{"compound": "titanium rhodium nickel antimonide (Ti2RhNiSb2)", "space_group": "R3m", "system": "neutral Vac_{Ti} center (10-fold site), 24-atom simulation cell, with respect to the elemental phases", "method": "HSE06", "remark": "doubtful: it includes the strain energy of another functional's geometry", "formation energy [eV]": -0.52}
{"compound": "manganese tungstate (MnWO4)", "space_group": "Cmcm", "system": "neutral Mn_{i} center, 36-atom simulation cell, with respect to the elemental phases", "method": "PBEsol", "remark": "not the ground state; doubtful: two programs disagree under PBEsol", "formation energy [eV]": 2.25}
{"compound": "TiNbAlN", "space_group": "P-6m2", "system": "neutral Ti interstitial, 32-atom cell, from the pure elements", "method": "vdW-DF2", "remark": "doubtful: it includes the strain energy of another functional's geometry", "formation energy [eV]": 4.28}
{"compound": "TiNbMo2 intermetallic", "space_group": "F-43m", "system": "neutral Ti_{Mo} center (next to 4 Mo and 4 Ti), 32-atom simulation cell, with respect to the elemental phases", "method": "LDA", "remark": "doubtful: it includes the strain energy of another functional's geometry", "formation energy [eV]": 0.10}
{"compound": "Sr2In2Bi2As", "space_group": "C2/m", "system": "neutral As vacancy, 28-atom cell, from the pure elements", "method": "HSE06", "remark": "doubtful: it includes the strain energy of another functional's geometry", "formation energy [eV]": 1.85}
{"compound": "mercury zinc sulfide (HgZn4S5)", "space_group": "I-4", "system": "neutral Hg_{S} center (next to 4 Zn), 30-atom simulation cell, with respect to the elemental phases", "method": "SevenNet-l3i5 (machine-learned potential)", "formation energy [eV]": 3.09}
{"compound": "Y2Ni4GeAs3", "space_group": "P-4m2", "system": "neutral Ni_{As} center (4-fold site), 30-atom simulation cell, with respect to the elemental phases", "method": "PET-OMat-S (machine-learned potential)", "formation energy [eV]": 0.45}
{"compound": "strontium mercury oxide (SrHgO2)", "space_group": "R-3m", "system": "neutral Vac_{Sr} center, 28-atom simulation cell, with respect to the elemental phases", "method": "PBEsol+D3(BJ)", "remark": "doubtful: it includes the strain energy of another functional's geometry", "formation energy [eV]": 10.52}
{"compound": "CoGa5 intermetallic", "space_group": "I4/mcm", "system": "neutral B_{i} center, 24-atom host supercell, Co-rich regime", "method": "LDA", "remark": "doubtful: it includes the strain energy of another functional's geometry", "formation energy [eV]": 1.39}
{"compound": "RuAl5 intermetallic", "space_group": "I4/mcm", "system": "neutral Vac_{Al} center (2-fold site), 24-atom host supercell, Ru-rich regime", "method": "PBEsol", "formation energy [eV]": 1.82}
{"compound": "LiYF4", "space_group": "I41/a", "system": "neutral Y vacancy, 24-atom cell, from the pure elements", "method": "PBEsol", "remark": "doubtful: the cell, or its vacuum, may be too small for this result", "formation energy [eV]": 19.70}
{"compound": "Ga4N3As", "space_group": "Pmn2_1", "system": "neutral Vac_{Ga} center (site 2 of 4), 32-atom simulation cell, with respect to the elemental phases", "method": "LDA", "remark": "doubtful: it includes the strain energy of another functional's geometry", "formation energy [eV]": 4.58}
{"compound": "Au3Ag2", "space_group": "P4/m", "system": "neutral Ag-on-Au antisite (next to 8 Ag and 4 Au), 30-atom cell, Au-rich", "method": "rSCAN", "remark": "doubtful: it includes the strain energy of another functional's geometry", "formation energy [eV]": 0.24}
{"compound": "GaAlB2P4", "space_group": "Cm", "system": "neutral P-on-Ga antisite, 32-atom cell, from the pure elements", "method": "r2SCAN", "formation energy [eV]": 2.22}
{"compound": "barium iridium platinum germanide (Ba2IrPtGe)", "space_group": "P4/nmm", "system": "neutral Vac_{Pt} center, 30-atom simulation cell, with respect to the elemental phases", "method": "TM", "remark": "doubtful: it includes the strain energy of another functional's geometry", "formation energy [eV]": 0.42}
{"compound": "YIr3 intermetallic", "space_group": "C2/m", "system": "neutral H_{i} center, 36-atom host supercell, Y-rich regime", "method": "HSE06", "remark": "doubtful: it includes the strain energy of another functional's geometry", "formation energy [eV]": 0.34}
{"compound": "rubidium lithium cadmium oxide (RbLiCd3O4)", "space_group": "Cm", "system": "neutral Vac_{O} center (site 1 of 4), 27-atom simulation cell, with respect to the elemental phases", "method": "HSE06", "remark": "doubtful: it includes the strain energy of another functional's geometry", "formation energy [eV]": 2.91}
{"compound": "Au3In intermetallic", "space_group": "Pm-3m", "system": "neutral Vac_{Au} center, 32-atom host supercell, Au-rich regime", "method": "LDA", "remark": "doubtful: it includes the strain energy of another functional's geometry", "formation energy [eV]": 0.75}
{"compound": "magnesium zinc oxide (MgZn7O8)", "space_group": "C2", "system": "neutral Vac_{Zn} center (site 4 of 4), 32-atom simulation cell, with respect to the elemental phases", "method": "SevenNet-l3i5 (machine-learned potential)", "formation energy [eV]": 5.29}
{"compound": "Sc2Ga5Al", "space_group": "Pbam", "system": "neutral Sc vacancy, 32-atom cell, from the pure elements", "method": "N12", "remark": "doubtful: it includes the strain energy of another functional's geometry", "formation energy [eV]": 2.55}
{"compound": "magnesium yttrium sulfide (MgY2S4)", "space_group": "Cmc2_1", "system": "neutral Vac_{Y} center (6-fold site), 28-atom simulation cell, with respect to the elemental phases", "method": "PBEsol", "formation energy [eV]": 8.99}
{"compound": "HfTi3C2Si2", "space_group": "Pm", "system": "neutral Vac_{C} center (next to 1 Hf and 5 Ti), 32-atom simulation cell, with respect to the elemental phases", "method": "PBEsol", "formation energy [eV]": 2.63}
{"compound": "FrRb2Au3 intermetallic", "space_group": "P4/mmm", "system": "neutral Vac_{Fr} center, 24-atom simulation cell, with respect to the elemental phases", "method": "mBEEF", "remark": "doubtful: it includes the strain energy of another functional's geometry", "formation energy [eV]": 2.86}
{"compound": "Ta3W2Fe intermetallic", "space_group": "P4/mmm", "system": "neutral Fe_{Ta} center (8-fold site), 24-atom simulation cell, with respect to the elemental phases", "method": "MACE-MPA-0 (machine-learned potential)", "formation energy [eV]": 1.38}
{"compound": "La2Au3Zn6 intermetallic", "space_group": "P31m", "system": "neutral Vac_{Zn} center (8-fold site), 33-atom simulation cell, with respect to the elemental phases", "method": "r²SCAN+D4", "formation energy [eV]": 0.92}
{"compound": "Cd6S5Se", "space_group": "C2", "system": "neutral Vac_{S} center (site 1 of 3), 36-atom simulation cell, with respect to the elemental phases", "method": "HSE06", "remark": "doubtful: it includes the strain energy of another functional's geometry", "formation energy [eV]": 3.01}
{"compound": "lead cadmium sulfide (PbCd3S4)", "space_group": "Pm", "system": "neutral Vac_{Pb} center, 32-atom simulation cell, with respect to the elemental phases", "method": "MS-PBEl", "remark": "doubtful: it includes the strain energy of another functional's geometry", "formation energy [eV]": 1.41}
{"compound": "Pb4CdSTe4", "space_group": "C2/m", "system": "neutral Vac_{Pb} center (next to 6 Te), 30-atom simulation cell, with respect to the elemental phases", "method": "r2SCAN", "formation energy [eV]": 2.08}
{"compound": "MgAg2SiS4", "space_group": "I-42m", "system": "neutral Vac_{Mg} center, 32-atom simulation cell, with respect to the elemental phases", "method": "PBEsol", "remark": "doubtful", "formation energy [eV]": 4.01}
{"compound": "zirconium gallium antimonide (Zr2GaSb3)", "space_group": "P-4m2", "system": "neutral Vac_{Sb} center (9-fold site), 24-atom simulation cell, with respect to the elemental phases", "method": "r²SCAN+rVV10", "remark": "doubtful: it includes the strain energy of another functional's geometry", "formation energy [eV]": 2.97}
{"compound": "TaNb14Mo intermetallic", "space_group": "P4/mmm", "system": "neutral Vac_{Nb} center (site 2 of 5), 32-atom simulation cell, with respect to the elemental phases", "method": "AM05", "remark": "doubtful: it includes the strain energy of another functional's geometry", "formation energy [eV]": 3.05}
{"compound": "Rh5Pt2 intermetallic", "space_group": "I4/mmm", "system": "neutral Vac_{Rh} center (site 3 of 3), 35-atom host supercell, Rh-rich regime", "method": "SOGGA", "remark": "doubtful: it includes the strain energy of another functional's geometry", "formation energy [eV]": 2.52}